As dangling bond (backed by one Al, one Ga and one In) with added Cl near the interface of Al2O3 on As-terminated In0.5Ga0.5As(001), 0.8 Å into In<sub>0.5</sub>Ga<sub>0.5</sub>As from its As-terminated (001) underside, which forms interface 2 with Al<sub>2</sub>O<sub>3</sub>; HSE06 (remark: one site in one model; the passivant doesn't stay bonded at the defect; the defect moves or rebonds away from this site); total spin moment in charge state -1: 1 Bohr magnetons; shortest bond distance from the Cl atom, to a neighbouring Al, charge state -1: 2.351 angstrom; partial charge of the chlorine atom from intrinsic atomic orbitals, charge state -1: -0.27 e; maximum Hirshfeld spin moment on a single atom (As), charge state -1: 0.67 Bohr magnetons
O on S's site in free-standing monolayer MoS2 (2H) under 2% biaxial compression; HSE06 (remark: such sites, shapes and spins missed their lab check); net magnetic moment from spin at q = 0: 0.0 Bohr magnetons; separation between the O atom and its closest neighbour, Mo, for q = 0: 2.03 angstrom; Bader charge of O for the defect in charge state 0: -1.07 e
Si dangling bond (Ge, O, Si back bonds) near the interface in HfO<sub>2</sub>/SiO<sub>2</sub>/Si<sub>0.5</sub>Ge<sub>0.5</sub>(001) strained to match Si, 0.6 Å deep in Si<sub>0.5</sub>Ge<sub>0.5</sub>, from interface 1 at its top (001) face bordering SiO<sub>2</sub>; HSE06 (remark: one site in one model); total spin moment in charge state -1: 0.00 Bohr magnetons; shortest bond distance from the Si atom, to a neighbouring O, charge state -1: 1.743 angstrom; partial charge of the silicon atom from intrinsic atomic orbitals, charge state -1: 0.20 e
an O vacancy near the interface of SiO2 on Si(001), 3.1 Å into the amorphous SiO2 from interface 2, at a site bonded to 2 Si; HSE06 (remark: one site in one model; the defect moves or rebonds away from this site); total spin moment in charge state -1: 1 Bohr magnetons; d(Si–Si), shortest across the vacancy in the -1 charge state: 4.69 angstrom; maximum Hirshfeld spin moment on a single atom (Si), charge state -1: 0.61 Bohr magnetons
one neon atom on free-standing single-layer hexagonal BN containing a single boron vacancy, at the equilibrium physisorption geometry; r2SCAN+rVV10; net magnetic moment: 1 Bohr magnetons; size of the largest atomic moment that opposes the main one (in its PAW sphere): 0.55 μB; size of the largest atomic moment (in its PAW sphere): 0.61 μB
oxygen-vacancy–nitrogen complex near the interface of an amorphous Al<sub>2</sub>O<sub>3</sub> film on amorphous InGaZn<sub>4</sub>O<sub>7</sub>, a-Al<sub>2</sub>O<sub>3</sub> side of interface 2, d = 0.4 Å; HSE06 (remark: one site in one model); total spin moment in charge state +1: 0.00 Bohr magnetons; shortest bond distance from the N atom, to a neighbouring O, charge state +1: 1.516 angstrom; partial charge of the nitrogen atom from intrinsic atomic orbitals, charge state +1: -0.64 e
O vacancy near the amorphous HfO<sub>2</sub>/amorphous In<sub>3</sub>GaZn<sub>2</sub>O<sub>8</sub> interface, at a depth of 2.5 Å in amorphous In<sub>3</sub>GaZn<sub>2</sub>O<sub>8</sub> from interface 1, with 3 In and 1 Zn nearest neighbors; HSE06 (remark: one site in one model); total spin moment in charge state 0: 0.00 Bohr magnetons; shortest Zn-In distance across the vacancy in charge state 0: 2.63 angstrom
Na substituting for Sn in free-standing monolayer 1T-SnS<sub>2</sub>; HSE06 (remark: the same atoms are lower as another defect; such sites, shapes and spins missed their lab check); net magnetic moment from spin at q = 0: 1 Bohr magnetons; separation between the Na atom and its closest neighbour, S, for q = 0: 2.66 angstrom; Bader charge of Na for the defect in charge state 0: 0.84 e; net magnetic moment from spin at q = -1: 0.0 Bohr magnetons; separation between the Na atom and its closest neighbour, S, for q = -1: 2.71 angstrom; Bader charge of Na for the defect in charge state -1: 0.84 e
O vacancy near the amorphous HfO<sub>2</sub>/amorphous In<sub>2</sub>O<sub>3</sub> interface, site in the amorphous In<sub>2</sub>O<sub>3</sub> film, 4.2 Å off interface 2, CN = 4 (In); HSE06 (remark: one site in one model); total spin moment in charge state 0: 0.00 Bohr magnetons; d(In–In), shortest across the vacancy in the 0 charge state: 2.85 angstrom
(W_Ga + F) near the a-SiO<sub>2</sub>/a-InGaZnO<sub>4</sub> interface (model 2), a-InGaZnO<sub>4</sub> side of interface 1, d = 4.0 Å; HSE06 (remark: one site in one model); total spin moment in charge state +2: 0.00 Bohr magnetons
missing silicon atom near the interface of pseudomorphic Si<sub>0.75</sub>Ge<sub>0.25</sub> on Si(001), 3.4 Å deep on the Si side of interface 1, 4 Si bonds at the site; HSE06 (remark: one site in one model); total spin moment in charge state 0: 0.00 Bohr magnetons; d(Si–Si), shortest across the vacancy in the 0 charge state: 2.97 angstrom
interstitial H near the SiO<sub>2</sub>/GaN interfaces on both polar faces, SiO<sub>2</sub> side of interface 2 between N-polar GaN(000-1) and amorphous SiO<sub>2</sub>, depth 0.1 Å, coordinated by 1 N in the +1 charge state and 1 Si in the -1 state; HSE06 (remark: one site in one model); total spin moment in charge state -1: 0.00 Bohr magnetons; shortest bond distance from the H atom, to a neighbouring Si, charge state -1: 1.436 angstrom; partial charge of the hydrogen atom from intrinsic atomic orbitals, charge state -1: -0.20 e
complex of one oxygen vacancy and 2 hydrogen atoms near the a-Al<sub>2</sub>O<sub>3</sub>/a-InGaZnO<sub>4</sub> interface, a-InGaZnO<sub>4</sub> side of interface 2, d = 6.6 Å; HSE06 (remark: one site in one model; the passivant doesn't stay bonded at the defect); total spin moment in charge state +3: 1 Bohr magnetons; maximum Hirshfeld spin moment on a single atom (In), charge state +3: 0.29 Bohr magnetons
P_In near the Al<sub>2</sub>O<sub>3</sub>/In-terminated InP(001) interface, 0.9 Å into the InP from interface 1, the upper cation-terminated (001) face of InP against Al2O3, at a site bonded to 3 O + 2 P; HSE06 (remark: one site in one model); total spin moment in charge state -1: 1 Bohr magnetons; shortest bond distance from the P atom, to a neighbouring O, charge state -1: 1.666 angstrom; partial charge of the phosphorus atom from intrinsic atomic orbitals, charge state -1: 0.56 e; maximum Hirshfeld spin moment on a single atom (P), charge state -1: 0.59 Bohr magnetons
interstitial H near the a-HfO<sub>2</sub>/a-Al<sub>2</sub>O<sub>3</sub> interface, amorphous Al<sub>2</sub>O<sub>3</sub> layer, 1.4 Å away from interface 2, bonded to 1 oxygen when the charge is +1 and to 2 hafnium when it is -1; HSE06 (remark: one site in one model; its depth differs with its charge); total spin moment in charge state -1: 0.00 Bohr magnetons; shortest bond distance from the H atom, to a neighbouring Hf, charge state -1: 1.9 angstrom; partial charge of the hydrogen atom from intrinsic atomic orbitals, charge state -1: -0.25 e
N dangling bond (backed by three Ga) with O in place of the N near the interface of Al2SiO5 on GaN(0001), interface 2 (Al<sub>2</sub>SiO<sub>5</sub> on N-polar GaN(000-1)), 1.2 Å into the GaN; HSE06 (remark: one site in one model); total spin moment in charge state +1: 1 Bohr magnetons; shortest bond distance from the O atom, to a neighbouring Ga, charge state +1: 1.894 angstrom; partial charge of the oxygen atom from intrinsic atomic orbitals, charge state +1: -0.73 e; maximum Hirshfeld spin moment on a single atom (N), charge state +1: 0.73 Bohr magnetons